Compound	Symmetry	System	Method	Remark	Result
titanium aluminum niobium carbide TiAlNb2C4	No. 2	neutral aluminum-on-niobium antisite defect (AlNb), 32 atoms per supercell	LDA	-	density of states within about 0.4 eV of the Fermi level 0.217 states/eV per atom
BaMgZn2 intermetallic	No. 166	-	PBEsol	-	formation energy -0.12 eV/atom
chalcopyrite CuInSe2	-	arsenic-for-selenium substitution (AsSe), 1 out of 16	MS1	doubtful: it includes the strain energy of another functional's geometry	substitution energy 0.94 eV
alpha-Li2O(311) surface	-	5.5 Å slab	r²SCAN+D3(BJ)-ATM	-	surface energy 1.83 J/m2
Sr5Ga2Al3Sn intermetallic	No. 187	lead-for-gallium substitution (PbGa), 1 out of 6	r2SCAN	-	substitution energy -0.02 eV
Sr2Pb4Te3Se3	No. 12	-	r2SCAN	-	volume 33.0 Å³/atom
SrPt2In3 intermetallic	No. 63	(110) facet, 13.5 Å slab	SG4	-	work function 2.51 eV
LaNi2In intermetallic	No. 194	(10-10) facet, 11.5 Å slab	HSE06	-	density of states within about 0.2 eV of the Fermi level 0.635 states/eV per atom